Simulation summary

Calculations on substitutional P on the N site paired with H in an interstitial position in wurtzite GaN (P6₃mc) (charge -1, Cs symmetry) with r2SCAN meta-GGA yield a smallest bond length r(H–Ga) at the defect centre of 1.635 angstrom and a net integrated spin magnetization of 0 μ_B.